DFT results

| crystal | symmetry | theory | remark | result |
|---|---|---|---|---|
| Sc2AsPSe8 | P1, no. 1 | B3LYP | doubtful | theoretical min. direct gap 1.330 eV |
| ordered Cd0.875Zn0.125Se | P3m1, no. 156 | DFT-r2SCAN | - | cell volume per atom 28.1 Å^3/atom |
| In5N2PAs2 | R3m, no. 160 | DFT-r2SCAN | - | lattice parameter along the a axis 3.960 Å; unit-cell edge length c 49.35 Å; D_calc 5.819 g/cm3; average nearest-neighbor distance 2.366 Å; shortest As–neighbor distance in the first coordination shell 2.549 Å; maximum first-shell bond length around arsenic 2.657 Å |
| Ba-Sr-Ga compound Ba2SrGa2 | P-3m1, no. 164 | DFT-r2SCAN | - | ΔHf -0.32 eV per atom |